DFT results

Q: What does SevenNet-l3i5 (machine-learned potential) give for Na substituting for Ca in CaAuIn2 (Cmcm) (1 in 8)?
A: The substitution energy is 1.0 eV.

Task: estimate the r2SCAN+D3(BJ)-ATM result for the Ca_Cd defect in monoclinic caesium tetraiodocadmate (P2₁/m) (substitution level 1/4).
Answer: substitution energy -2.7 eV

Task: estimate the HSE06 result for the B_C defect (site 4 of 7) in Hf₄Zr₃C₇ (Cm) (substitution level 1/21) (remark: doubtful: it includes the strain energy of another functional's geometry).
Answer: substitution energy 1.4 eV

Q: What does vdW-DF3-opt1 give for the Ca_Hg defect in zinc-blende mercury(II) selenide (substitution level 1/16)?
A: The substitution energy is -3.1 eV.

Task: estimate the HSE06 result for the Na_Li defect in ferroelectric lithium metatantalate (R3c) (substitution level 1/8) (remark: doubtful: it includes the strain energy of another functional's geometry).
Answer: substitution energy 0.8 eV

Q: What does r2SCAN give for a vanadium-for-tantalum substitution (next to 7 Mo and 7 Ta) in Ta₃Mo₂ (R3̄m) (substitution level 1/21)?
A: The substitution energy is 0.2 eV.

Task: estimate the r2SCAN+SOC result for the Sr_Rb defect in Rb₂AcOsO₆ (Fm3̄m) (substitution level 1/8).
Answer: substitution energy -2.4 eV

Task: estimate the r2SCAN+SOC result for the Zr_Nb defect in a sheet of NbSn₃S₈ (substitution level 1/4) (remark: doubtful: it includes the strain energy of another functional's geometry).
Answer: substitution energy -1.9 eV